Relaxed structures from a DFT study of Al on Ta's site at the 1/2⟨111⟩ edge dislocation in Ta (Im-3m)

They can include metastable forms and reference structures, such as a clean host or a free molecule. Learned potentials proposed many of the starting structures, and made any amorphous part.

The defect in the dipole's cell (AlTa413), relaxed in PBEsol with the first 232 atoms held:
414
Lattice="32.7401 0 0 0.522 27.8847 -2.6796 0 0 8.0389" pbc="T T T"
Ta 11.855 17.828 -1.352
Ta 14.636 17.769 -1.359
Ta 6.124 22.392 -1.351
Ta 14.77 22.425 -1.352
Ta 9.01 22.459 -1.354
Ta 11.891 22.471 -1.352
Ta 20.839 26.683 -1.354
Ta 3.021 26.77 -1.357
Ta 6.016 26.922 -1.368
Ta 8.977 27.024 -1.365
Ta 6.289 17.736 -1.341
Ta 9.064 17.816 -1.35
Ta 17.841 26.846 -1.341
Ta 11.919 27.045 -1.347
Ta 14.866 26.98 -1.337
Ta 6.184 5.792 -0.051
Ta 9.29 5.956 -0.074
Ta 5.526 10.532 -0.064
Ta 8.22 10.731 -0.057
Ta 27.271 0.84 -0.009
Ta 24.329 0.877 -0.025
Ta 30.217 0.892 0.003
Ta 0.45 1.016 0.001
Ta 21.366 0.99 -0.026
Ta 18.372 1.148 -0.014
Ta 3.452 1.175 -0.011
Ta 6.456 1.334 -0.024
Ta 15.372 1.312 -0.002
Ta 9.433 1.44 -0.022
Ta 12.394 1.43 0
Ta 24.4 5.441 -0.013
Ta 27.278 5.415 -0.011
Ta 30.16 5.448 -0.01
Ta 0.31 5.53 -0.017
Ta 21.514 5.519 -0.007
Ta 3.221 5.647 -0.031
Ta 18.609 5.633 0.006
Ta 15.654 5.775 0.022
Ta 16.301 10.52 0.037
Ta 13.612 10.721 0.035
Ta 10.917 10.816 -0.008
Ta 8.166 15.443 -0.017
Ta 13.68 15.44 -0.005
Ta 10.923 15.487 -0.01
Ta 8.097 20.133 -0.005
Ta 13.757 20.134 -0.019
Ta 10.927 20.164 -0.012
Ta 5.075 24.625 -0.025
Ta 16.786 24.638 0.001
Ta 8.014 24.724 -0.022
Ta 13.852 24.733 -0.004
Ta 10.933 24.766 -0.014
Ta 12.561 5.95 0.053
Ta 7.46 8.271 1.176
Ta 10.058 8.4 1.231
Ta 26.304 3.124 1.326
Ta 29.222 3.143 1.336
Ta 23.382 3.18 1.318
Ta 32.152 3.226 1.341
Ta 20.44 3.291 1.316
Ta 2.375 3.358 1.334
Ta 17.459 3.445 1.331
Ta 5.379 3.523 1.317
Ta 14.437 3.62 1.349
Ta 8.407 3.675 1.308
Ta 11.422 3.705 1.332
Ta 2.052 7.918 1.29
Ta 4.8 8.064 1.252
Ta 7.261 13.045 1.297
Ta 10 13.134 1.318
Ta 15.557 17.735 1.316
Ta 7.211 17.77 1.335
Ta 9.994 17.827 1.328
Ta 12.784 17.816 1.326
Ta 7.087 22.419 1.327
Ta 15.732 22.398 1.326
Ta 9.971 22.469 1.326
Ta 12.85 22.462 1.329
Ta 1.018 26.662 1.331
Ta 4.022 26.824 1.318
Ta 18.84 26.792 1.334
Ta 15.854 26.941 1.343
Ta 7.006 26.964 1.311
Ta 9.959 27.041 1.319
Ta 12.899 27.032 1.338
Ta 17.931 8 1.388
Ta 15.235 8.176 1.435
Ta 15.479 12.982 1.357
Ta 12.756 13.113 1.352
Ta 12.629 8.385 1.503
Ta 4.202 5.692 2.644
Ta 7.202 5.856 2.614
Ta 10.363 5.958 2.646
Ta 6.424 10.602 2.617
Ta 9.121 10.777 2.63
Ta 28.251 0.848 2.677
Ta 22.357 0.944 2.652
Ta 25.311 0.855 2.658
Ta 31.204 0.927 2.684
Ta 1.449 1.067 2.677
Ta 19.371 1.094 2.661
Ta 4.454 1.229 2.664
Ta 16.371 1.258 2.674
Ta 7.45 1.376 2.654
Ta 13.385 1.398 2.68
Ta 10.42 1.453 2.664
Ta 25.359 5.426 2.667
Ta 28.238 5.42 2.67
Ta 22.477 5.488 2.669
Ta 31.122 5.47 2.668
Ta 1.277 5.566 2.659
Ta 19.581 5.592 2.681
Ta 16.645 5.724 2.694
Ta 13.601 5.907 2.734
Ta 17.199 10.456 2.713
Ta 14.51 10.66 2.716
Ta 11.815 10.803 2.696
Ta 6.336 15.366 2.664
Ta 14.595 15.405 2.675
Ta 9.084 15.467 2.664
Ta 11.843 15.481 2.672
Ta 6.216 20.083 2.682
Ta 9.04 20.15 2.671
Ta 14.699 20.112 2.657
Ta 11.871 20.161 2.666
Ta 3.096 24.533 2.661
Ta 17.771 24.595 2.679
Ta 6.058 24.664 2.655
Ta 8.988 24.746 2.66
Ta 14.828 24.707 2.678
Ta 11.906 24.763 2.67
Ta 8.321 8.349 3.827
Ta 5.696 8.124 3.917
Ta 27.276 3.122 4.009
Ta 21.424 3.248 3.995
Ta 24.357 3.154 4
Ta 30.196 3.165 4.017
Ta 0.395 3.265 4.02
Ta 3.371 3.411 4.008
Ta 18.457 3.39 4.005
Ta 6.389 3.582 3.99
Ta 15.448 3.561 4.022
Ta 9.412 3.696 3.997
Ta 12.428 3.689 4.02
Ta 2.975 7.963 3.957
Ta 10.906 8.393 4.021
Ta 5.456 12.93 3.983
Ta 16.379 12.921 4.033
Ta 8.17 13.087 3.979
Ta 10.92 13.139 4.009
Ta 13.668 13.081 4.038
Ta 8.136 17.797 4.011
Ta 10.925 17.831 4.008
Ta 13.711 17.797 4.004
Ta 5.159 22.36 4.012
Ta 8.049 22.442 4.005
Ta 13.809 22.446 4.009
Ta 16.695 22.367 4.003
Ta 10.931 22.473 4.006
Ta 2.019 26.716 4.007
Ta 19.839 26.737 4.01
Ta 5.021 26.875 3.994
Ta 16.845 26.896 4.022
Ta 7.993 26.998 3.992
Ta 10.939 27.048 4.005
Ta 13.882 27.01 4.021
Ta 18.849 7.953 4.055
Ta 16.126 8.109 4.093
Ta 13.497 8.335 4.184
Ta 26.291 0.843 5.343
Ta 23.344 0.906 5.332
Ta 20.37 1.039 5.337
Ta 17.372 1.202 5.349
Ta 5.456 1.284 5.339
Ta 8.444 1.413 5.335
Ta 26.318 5.417 5.347
Ta 29.198 5.43 5.35
Ta 23.439 5.462 5.347
Ta 32.085 5.498 5.346
Ta 2.246 5.605 5.333
Ta 5.189 5.74 5.317
Ta 8.249 5.922 5.276
Ta 4.627 10.466 5.299
Ta 7.32 10.672 5.3
Ta 10.018 10.806 5.327
Ta 7.25 15.409 5.342
Ta 10.004 15.482 5.346
Ta 12.814 20.15 5.343
Ta 15.638 20.085 5.333
Ta 9.983 20.16 5.349
Ta 4.088 24.581 5.337
Ta 7.038 24.697 5.336
Ta 9.961 24.76 5.342
Ta 29.233 0.866 5.36
Ta 32.195 0.968 5.363
Ta 2.45 1.121 5.352
Ta 11.407 1.449 5.353
Ta 14.378 1.357 5.36
Ta 20.549 5.554 5.356
Ta 17.63 5.677 5.368
Ta 14.644 5.837 5.394
Ta 11.507 5.959 5.377
Ta 15.404 10.589 5.397
Ta 12.712 10.77 5.39
Ta 15.508 15.362 5.352
Ta 12.762 15.465 5.354
Ta 7.156 20.11 5.358
Ta 18.76 24.547 5.355
Ta 15.805 24.675 5.359
Ta 12.879 24.753 5.352
Ta 9.189 8.391 6.52
Ta 3.892 8.011 6.624
Ta 6.586 8.191 6.572
Ta 25.331 3.135 6.682
Ta 28.249 3.129 6.692
Ta 22.405 3.211 6.675
Ta 31.172 3.193 6.699
Ta 1.382 3.31 6.697
Ta 19.451 3.338 6.679
Ta 4.373 3.466 6.682
Ta 16.456 3.501 6.696
Ta 7.401 3.637 6.664
Ta 10.419 3.708 6.684
Ta 13.432 3.663 6.708
Ta 19.771 7.909 6.722
Ta 6.357 12.991 6.659
Ta 14.575 13.037 6.719
Ta 9.083 13.117 6.666
Ta 11.839 13.132 6.7
Ta 17.023 8.051 6.76
Ta 14.357 8.252 6.83
Ta 11.758 8.401 6.805
Ta 25.514 17.117 -1.449
Ta 22.819 17.296 -1.416
Ta 20.112 17.488 -1.394
Ta 17.391 17.65 -1.374
Ta 26.715 21.92 -1.38
Ta 23.569 22.049 -1.401
Ta 20.58 22.207 -1.375
Ta 17.66 22.332 -1.361
Ta 26.804 26.435 -1.359
Ta 23.835 26.527 -1.364
Ta 28.196 17.085 -1.304
Ta 30.883 17.232 -1.301
Ta 0.834 17.426 -1.293
Ta 3.543 17.599 -1.321
Ta 29.964 21.977 -1.272
Ta 33.018 22.151 -1.319
Ta 3.222 22.285 -1.337
Ta 29.766 26.477 -1.338
Ta 32.755 26.608 -1.342
Ta 24.719 19.543 -0.202
Ta 22.087 19.776 -0.104
Ta 19.361 19.931 -0.063
Ta 24.495 10.09 -0.011
Ta 27.282 10.057 -0.012
Ta 30.07 10.093 -0.014
Ta 21.731 10.194 0.002
Ta 32.835 10.199 -0.027
Ta 2.825 10.347 -0.047
Ta 19 10.338 0.02
Ta 27.287 14.74 -0.013
Ta 24.556 14.819 -0.044
Ta 30.018 14.818 0.02
Ta 21.836 14.967 -0.042
Ta 32.738 14.966 0.018
Ta 2.705 15.147 0.003
Ta 19.132 15.145 -0.028
Ta 5.424 15.316 -0.012
Ta 16.418 15.312 -0.011
Ta 27.294 19.488 -0.014
Ta 2.488 19.925 0.04
Ta 5.277 20.05 0.007
Ta 16.575 20.053 -0.03
Ta 25.787 24.197 -0.024
Ta 28.798 24.192 0.001
Ta 22.765 24.324 -0.029
Ta 31.823 24.31 0.007
Ta 2.1 24.48 -0.011
Ta 19.754 24.495 -0.01
Ta 32.5 19.77 0.083
Ta 29.868 19.537 0.181
Ta 26.336 7.725 1.33
Ta 29.169 7.739 1.323
Ta 23.508 7.776 1.338
Ta 31.994 7.806 1.314
Ta 26.367 12.413 1.33
Ta 29.129 12.402 1.321
Ta 23.61 12.482 1.313
Ta 31.87 12.528 1.335
Ta 20.888 12.631 1.329
Ta 1.849 12.688 1.321
Ta 18.181 12.798 1.344
Ta 4.554 12.868 1.309
Ta 26.38 17.084 1.277
Ta 23.697 17.235 1.279
Ta 21.009 17.428 1.272
Ta 18.302 17.6 1.298
Ta 24.616 21.984 1.253
Ta 21.569 22.161 1.299
Ta 4.192 22.324 1.337
Ta 18.63 22.293 1.313
Ta 27.79 26.433 1.333
Ta 24.828 26.487 1.315
Ta 30.759 26.514 1.342
Ta 21.841 26.627 1.321
Ta 20.699 7.87 1.352
Ta 29.063 17.115 1.424
Ta 31.762 17.293 1.395
Ta 1.732 17.486 1.372
Ta 4.455 17.65 1.35
Ta 27.86 21.919 1.358
Ta 31.015 22.04 1.382
Ta 1.269 22.197 1.354
Ta 25.571 19.508 2.474
Ta 1.011 10.243 2.648
Ta 3.727 10.405 2.625
Ta 22.746 14.913 2.637
Ta 20.031 15.084 2.645
Ta 22.975 19.706 2.557
Ta 20.278 19.888 2.601
Ta 17.507 20.017 2.642
Ta 23.775 24.265 2.647
Ta 25.421 10.071 2.668
Ta 28.212 10.058 2.67
Ta 30.995 10.124 2.664
Ta 22.648 10.154 2.678
Ta 19.905 10.287 2.693
Ta 28.216 14.716 2.663
Ta 25.468 14.797 2.657
Ta 30.936 14.854 2.704
Ta 0.907 15.023 2.689
Ta 3.611 15.207 2.679
Ta 17.322 15.259 2.664
Ta 0.662 19.831 2.745
Ta 3.414 19.971 2.705
Ta 26.79 24.175 2.664
Ta 29.804 24.211 2.691
Ta 20.754 24.44 2.664
Ta 32.834 24.37 2.68
Ta 28.144 19.453 2.802
Ta 30.73 19.627 2.825
Ta 24.575 17.176 3.943
Ta 27.281 7.722 4.007
Ta 0.189 7.842 3.989
Ta 21.633 7.835 4.024
Ta 24.449 7.753 4.015
Ta 30.112 7.757 4
Ta 27.283 12.39 4.006
Ta 24.532 12.456 3.996
Ta 30.035 12.457 4.017
Ta 21.794 12.578 4.002
Ta 32.775 12.581 4.011
Ta 2.752 12.747 3.996
Ta 19.082 12.741 4.018
Al 27.288 16.98 4.006
Ta 21.893 17.366 3.954
Ta 2.637 17.545 4.046
Ta 19.207 17.547 3.971
Ta 5.368 17.695 4.024
Ta 16.477 17.695 3.991
Ta 25.651 21.919 3.951
Ta 22.555 22.111 3.972
Ta 32.03 22.102 4.047
Ta 2.25 22.243 4.029
Ta 19.6 22.252 3.988
Ta 28.776 26.445 4.019
Ta 25.817 26.451 3.995
Ta 22.841 26.573 3.997
Ta 31.754 26.556 4.02
Ta 30.001 17.175 4.072
Ta 32.689 17.363 4.064
Ta 28.933 21.917 4.066
Ta 26.442 19.452 5.211
Ta 23.856 19.632 5.194
Ta 26.353 10.057 5.345
Ta 29.144 10.073 5.346
Ta 31.918 10.159 5.336
Ta 1.92 10.294 5.32
Ta 23.638 14.854 5.311
Ta 20.928 15.023 5.325
Ta 18.227 15.204 5.337
Ta 21.185 19.838 5.273
Ta 18.436 19.976 5.311
Ta 24.783 24.219 5.327
Ta 21.757 24.385 5.338
Ta 23.571 10.12 5.351
Ta 20.815 10.237 5.366
Ta 18.098 10.396 5.387
Ta 26.356 14.715 5.351
Ta 29.103 14.797 5.357
Ta 31.828 14.912 5.378
Ta 1.804 15.085 5.369
Ta 4.517 15.263 5.352
Ta 1.569 19.883 5.415
Ta 4.344 20.013 5.374
Ta 27.795 24.173 5.352
Ta 30.812 24.255 5.372
Ta 1.097 24.425 5.354
Ta 29.013 19.509 5.543
Ta 31.61 19.7 5.462
Ta 25.393 7.737 6.692
Ta 28.225 7.726 6.684
Ta 22.568 7.801 6.7
Ta 31.053 7.78 6.677
Ta 1.123 7.877 6.661
Ta 25.437 12.402 6.691
Ta 28.199 12.413 6.683
Ta 22.698 12.526 6.679
Ta 30.958 12.483 6.7
Ta 0.943 12.635 6.684
Ta 19.983 12.683 6.693
Ta 3.653 12.805 6.672
Ta 17.28 12.859 6.707

The defect in the dipole's cell (AlTa413), relaxed in PBEsol with the first 232 atoms held:
414
Lattice="32.7401 0 0 0.522 27.8847 -2.6796 0 0 8.0389" pbc="T T T"
Ta 25.494 17.116 -1.394
Ta 26.711 21.93 -1.378
Ta 26.803 26.438 -1.357
Ta 23.833 26.528 -1.364
Ta 3.021 26.77 -1.357
Ta 28.187 17.083 -1.33
Ta 30.885 17.22 -1.304
Ta 0.838 17.426 -1.303
Ta 29.965 21.97 -1.281
Ta 33.022 22.151 -1.322
Ta 29.767 26.477 -1.339
Ta 32.755 26.607 -1.344
Ta 24.707 19.549 -0.19
Ta 6.184 5.792 -0.051
Ta 9.29 5.956 -0.074
Ta 5.526 10.532 -0.064
Ta 27.271 0.84 -0.009
Ta 24.329 0.877 -0.025
Ta 30.217 0.892 0.003
Ta 0.45 1.016 0.001
Ta 21.366 0.99 -0.026
Ta 3.452 1.175 -0.011
Ta 24.4 5.441 -0.013
Ta 27.278 5.415 -0.011
Ta 30.16 5.448 -0.01
Ta 0.31 5.53 -0.017
Ta 21.514 5.519 -0.007
Ta 3.221 5.647 -0.031
Ta 18.609 5.633 0.006
Ta 15.654 5.775 0.022
Ta 24.496 10.09 -0.008
Ta 27.282 10.057 -0.012
Ta 30.071 10.093 -0.016
Ta 21.73 10.191 0.004
Ta 32.836 10.195 -0.029
Ta 2.827 10.346 -0.049
Ta 18.999 10.337 0.022
Ta 27.287 14.749 -0.013
Ta 24.538 14.805 -0.042
Ta 30.036 14.803 0.017
Ta 32.749 14.962 0.012
Ta 27.296 19.495 -0.019
Ta 25.784 24.198 -0.024
Ta 28.8 24.193 -0.001
Ta 31.823 24.31 0.005
Ta 2.1 24.481 -0.013
Ta 12.561 5.95 0.053
Ta 32.509 19.768 0.077
Ta 29.882 19.544 0.167
Ta 7.46 8.271 1.176
Ta 10.058 8.4 1.231
Ta 26.304 3.124 1.326
Ta 29.222 3.143 1.336
Ta 23.382 3.18 1.318
Ta 32.152 3.226 1.341
Ta 20.44 3.291 1.316
Ta 2.375 3.358 1.334
Ta 17.459 3.445 1.331
Ta 5.379 3.523 1.317
Ta 14.437 3.62 1.349
Ta 8.407 3.675 1.308
Ta 11.422 3.705 1.332
Ta 26.337 7.727 1.329
Ta 29.168 7.74 1.324
Ta 23.509 7.775 1.338
Ta 31.992 7.807 1.313
Ta 2.052 7.918 1.29
Ta 4.8 8.064 1.252
Ta 26.363 12.407 1.323
Ta 29.122 12.422 1.332
Ta 23.611 12.481 1.321
Ta 31.87 12.525 1.331
Ta 1.853 12.686 1.319
Ta 26.391 17.084 1.301
Ta 24.613 21.978 1.26
Ta 27.791 26.436 1.332
Ta 24.826 26.488 1.315
Ta 30.761 26.514 1.341
Ta 1.018 26.662 1.331
Ta 20.7 7.869 1.353
Ta 17.931 8 1.388
Ta 15.235 8.176 1.435
Ta 29.084 17.113 1.366
Ta 31.781 17.29 1.379
Ta 1.737 17.488 1.371
Ta 27.856 21.93 1.352
Ta 31.011 22.037 1.38
Ta 1.268 22.199 1.351
Ta 12.629 8.385 1.503
Ta 25.575 19.501 2.494
Ta 4.202 5.692 2.644
Ta 7.202 5.856 2.614
Ta 10.363 5.958 2.646
Ta 1.011 10.242 2.645
Ta 3.728 10.404 2.624
Ta 6.424 10.602 2.617
Ta 25.45 14.774 2.645
Ta 23.775 24.265 2.647
Ta 28.251 0.848 2.677
Ta 22.357 0.944 2.652
Ta 25.311 0.855 2.658
Ta 31.204 0.927 2.684
Ta 1.449 1.067 2.677
Ta 4.454 1.229 2.664
Ta 25.359 5.426 2.667
Ta 28.238 5.42 2.67
Ta 22.477 5.488 2.669
Ta 31.122 5.47 2.668
Ta 1.277 5.566 2.659
Ta 19.581 5.592 2.681
Ta 16.645 5.724 2.694
Ta 13.601 5.907 2.734
Ta 25.423 10.071 2.669
Ta 28.213 10.061 2.667
Ta 30.996 10.12 2.661
Ta 22.649 10.151 2.679
Ta 19.905 10.285 2.695
Ta 28.207 14.755 2.678
Ta 30.944 14.846 2.698
Ta 0.909 15.026 2.688
Ta 0.666 19.828 2.743
Ta 26.79 24.183 2.664
Ta 29.805 24.215 2.688
Ta 32.833 24.369 2.678
Ta 28.145 19.488 2.77
Ta 30.743 19.623 2.818
Ta 8.321 8.349 3.827
Ta 5.696 8.124 3.917
Ta 25.653 21.937 3.944
Ta 27.276 3.122 4.009
Ta 21.424 3.248 3.995
Ta 24.357 3.154 4
Ta 30.196 3.165 4.017
Ta 0.395 3.265 4.02
Ta 3.371 3.411 4.008
Ta 18.457 3.39 4.005
Ta 6.389 3.582 3.99
Ta 15.448 3.561 4.022
Ta 9.412 3.696 3.997
Ta 12.428 3.689 4.02
Ta 27.281 7.724 4.008
Ta 0.189 7.84 3.988
Ta 21.633 7.833 4.026
Ta 24.45 7.754 4.015
Ta 30.111 7.757 4.001
Ta 2.975 7.963 3.957
Ta 10.906 8.393 4.021
Ta 24.526 12.447 4
Ta 27.283 12.402 4.006
Ta 30.04 12.447 4.013
Ta 21.789 12.573 4.006
Ta 32.78 12.575 4.008
Ta 2.755 12.745 3.994
Ta 27.288 17.072 4.005
Ta 24.593 17.164 3.961
Ta 32.027 22.1 4.046
Ta 28.777 26.449 4.018
Ta 25.816 26.456 3.996
Ta 22.84 26.574 3.997
Ta 31.755 26.557 4.019
Ta 2.019 26.716 4.007
Ta 18.849 7.953 4.055
Ta 16.126 8.109 4.093
Ta 29.986 17.161 4.052
Ta 32.679 17.36 4.059
Ta 28.924 21.933 4.071
Ta 13.497 8.335 4.184
Ta 26.445 19.487 5.234
Ta 26.291 0.843 5.343
Ta 23.344 0.906 5.332
Ta 20.37 1.039 5.337
Ta 26.318 5.417 5.347
Ta 29.198 5.43 5.35
Ta 23.439 5.462 5.347
Ta 32.085 5.498 5.346
Ta 2.246 5.605 5.333
Ta 5.189 5.74 5.317
Ta 8.249 5.922 5.276
Ta 26.352 10.06 5.348
Ta 29.143 10.073 5.346
Ta 31.918 10.155 5.336
Ta 1.921 10.292 5.318
Ta 4.627 10.466 5.299
Ta 23.631 14.848 5.316
Ta 26.367 14.756 5.335
Ta 24.78 24.224 5.327
Ta 29.233 0.866 5.36
Ta 32.195 0.968 5.363
Ta 2.45 1.121 5.352
Ta 20.549 5.554 5.356
Ta 17.63 5.677 5.368
Ta 14.644 5.837 5.394
Ta 11.507 5.959 5.377
Ta 23.571 10.117 5.355
Ta 20.815 10.236 5.369
Ta 29.124 14.773 5.369
Ta 31.848 14.901 5.376
Ta 1.809 15.088 5.364
Ta 27.793 24.181 5.35
Ta 30.811 24.254 5.37
Ta 1.099 24.425 5.352
Ta 29.014 19.499 5.517
Ta 31.619 19.701 5.46
Ta 9.189 8.391 6.52
Ta 3.892 8.011 6.624
Ta 6.586 8.191 6.572
Ta 25.331 3.135 6.682
Ta 28.249 3.129 6.692
Ta 22.405 3.211 6.675
Ta 31.172 3.193 6.699
Ta 1.382 3.31 6.697
Ta 19.451 3.338 6.679
Ta 4.373 3.466 6.682
Ta 16.456 3.501 6.696
Ta 7.401 3.637 6.664
Ta 10.419 3.708 6.684
Ta 13.432 3.663 6.708
Ta 25.393 7.737 6.691
Ta 28.225 7.728 6.686
Ta 22.569 7.802 6.701
Ta 31.052 7.78 6.677
Ta 1.123 7.877 6.66
Ta 19.771 7.909 6.722
Ta 25.444 12.422 6.681
Ta 28.203 12.407 6.689
Ta 22.698 12.524 6.682
Ta 30.956 12.482 6.692
Ta 0.948 12.629 6.683
Ta 3.656 12.804 6.67
Ta 17.023 8.051 6.76
Ta 14.357 8.252 6.83
Ta 11.758 8.401 6.805
Ta 22.801 17.294 -1.402
Ta 20.103 17.491 -1.392
Ta 17.377 17.654 -1.375
Ta 14.628 17.783 -1.363
Ta 23.569 22.046 -1.4
Ta 20.573 22.208 -1.372
Ta 17.649 22.325 -1.362
Ta 14.758 22.414 -1.353
Ta 9.015 22.456 -1.351
Ta 20.838 26.681 -1.353
Ta 6.016 26.922 -1.368
Ta 8.979 27.019 -1.367
Ta 3.545 17.599 -1.322
Ta 6.29 17.734 -1.339
Ta 9.068 17.814 -1.346
Ta 11.85 17.812 -1.342
Ta 3.224 22.286 -1.337
Ta 6.127 22.392 -1.347
Ta 11.887 22.49 -1.34
Ta 17.841 26.843 -1.342
Ta 11.92 27.046 -1.349
Ta 14.867 26.978 -1.336
Ta 8.219 10.73 -0.056
Ta 22.078 19.774 -0.099
Ta 19.355 19.931 -0.057
Ta 18.371 1.146 -0.013
Ta 6.458 1.332 -0.025
Ta 15.372 1.31 -0.002
Ta 9.433 1.439 -0.022
Ta 12.394 1.431 0
Ta 16.301 10.521 0.037
Ta 13.612 10.721 0.034
Ta 10.917 10.818 -0.007
Ta 21.824 14.965 -0.037
Ta 2.711 15.147 0.002
Ta 19.124 15.148 -0.027
Ta 5.426 15.317 -0.011
Ta 16.418 15.31 -0.006
Ta 8.166 15.445 -0.018
Ta 10.921 15.476 -0.002
Ta 13.676 15.451 -0.01
Ta 2.492 19.928 0.039
Ta 5.283 20.051 0.01
Ta 8.108 20.131 -0.01
Ta 13.761 20.134 0.009
Ta 16.575 20.051 -0.041
Ta 10.934 20.16 -0.035
Ta 22.761 24.322 -0.027
Ta 19.754 24.494 -0.008
Ta 5.078 24.624 -0.024
Ta 16.791 24.641 0.008
Ta 8.016 24.721 -0.023
Ta 13.848 24.722 -0.01
Ta 10.93 24.773 -0.007
Ta 20.883 12.626 1.331
Ta 18.178 12.8 1.345
Ta 4.556 12.866 1.307
Ta 7.263 13.047 1.298
Ta 10.001 13.135 1.318
Ta 23.695 17.224 1.279
Ta 21.004 17.43 1.282
Ta 18.295 17.601 1.3
Ta 15.545 17.745 1.317
Ta 7.217 17.77 1.336
Ta 10.008 17.836 1.33
Ta 12.785 17.818 1.327
Ta 21.562 22.16 1.302
Ta 4.195 22.324 1.337
Ta 18.621 22.292 1.314
Ta 7.094 22.417 1.329
Ta 15.717 22.39 1.329
Ta 9.986 22.458 1.325
Ta 12.85 22.459 1.329
Ta 21.84 26.626 1.322
Ta 4.023 26.824 1.319
Ta 18.839 26.791 1.334
Ta 15.851 26.941 1.344
Ta 7.008 26.963 1.312
Ta 9.961 27.039 1.319
Ta 12.9 27.026 1.339
Ta 15.477 12.983 1.357
Ta 12.756 13.12 1.35
Ta 4.456 17.65 1.351
Ta 9.122 10.777 2.63
Ta 22.726 14.903 2.639
Ta 20.026 15.088 2.649
Ta 22.969 19.709 2.558
Ta 20.27 19.886 2.605
Ta 17.494 20.015 2.649
Ta 11.866 20.16 2.635
Ta 19.372 1.094 2.662
Ta 16.372 1.258 2.674
Ta 7.449 1.377 2.654
Ta 13.385 1.399 2.68
Ta 10.419 1.452 2.665
Ta 17.199 10.455 2.713
Ta 14.509 10.661 2.715
Ta 11.815 10.803 2.696
Ta 3.614 15.206 2.677
Ta 17.322 15.262 2.667
Ta 6.338 15.368 2.666
Ta 14.597 15.395 2.667
Ta 9.082 15.464 2.66
Ta 11.847 15.492 2.679
Ta 3.416 19.971 2.706
Ta 6.219 20.082 2.681
Ta 9.037 20.147 2.682
Ta 14.69 20.108 2.681
Ta 20.75 24.439 2.665
Ta 3.099 24.532 2.662
Ta 17.769 24.591 2.681
Ta 6.06 24.663 2.655
Ta 8.983 24.749 2.653
Ta 14.831 24.716 2.672
Ta 11.91 24.751 2.676
Ta 19.079 12.74 4.021
Ta 5.457 12.931 3.983
Ta 16.378 12.925 4.034
Ta 8.171 13.087 3.981
Ta 10.919 13.141 4.01
Ta 13.666 13.083 4.039
Ta 21.904 17.364 3.959
Ta 2.639 17.546 4.045
Ta 19.206 17.547 3.971
Ta 5.375 17.695 4.024
Ta 16.472 17.694 3.99
Ta 8.149 17.8 4.014
Ta 10.934 17.845 4.015
Ta 13.715 17.782 3.996
Ta 22.557 22.11 3.973
Ta 2.25 22.243 4.027
Ta 19.596 22.253 3.988
Ta 5.166 22.361 4.011
Ta 8.063 22.434 4.008
Ta 16.69 22.364 4.002
Ta 10.946 22.458 4.012
Ta 13.816 22.467 4
Ta 19.839 26.736 4.011
Ta 5.022 26.874 3.995
Ta 16.844 26.892 4.025
Ta 7.994 26.996 3.994
Ta 10.939 27.045 4.005
Ta 13.881 27.012 4.024
Ta 23.846 19.631 5.202
Ta 5.456 1.284 5.338
Ta 8.444 1.412 5.334
Ta 7.321 10.673 5.3
Ta 10.019 10.807 5.327
Ta 20.925 15.028 5.326
Ta 18.221 15.207 5.339
Ta 7.254 15.412 5.343
Ta 10.011 15.49 5.348
Ta 21.182 19.835 5.273
Ta 18.443 19.974 5.313
Al 12.809 20.147 5.341
Ta 15.654 20.083 5.331
Ta 21.754 24.383 5.339
Ta 4.091 24.58 5.338
Ta 7.043 24.693 5.335
Ta 9.97 24.747 5.341
Ta 17.374 1.203 5.35
Ta 11.407 1.45 5.354
Ta 14.378 1.357 5.359
Ta 18.097 10.396 5.388
Ta 15.404 10.59 5.397
Ta 12.712 10.771 5.389
Ta 4.519 15.263 5.352
Ta 15.501 15.37 5.351
Ta 12.763 15.466 5.355
Ta 1.575 19.88 5.411
Ta 4.346 20.014 5.376
Ta 7.145 20.108 5.358
Ta 9.962 20.159 5.353
Ta 18.755 24.544 5.357
Ta 12.879 24.749 5.353
Ta 15.796 24.664 5.361
Ta 19.98 12.683 6.695
Ta 17.278 12.858 6.707
Ta 6.357 12.991 6.658
Ta 14.575 13.04 6.717
Ta 9.084 13.12 6.665
Ta 11.84 13.134 6.698
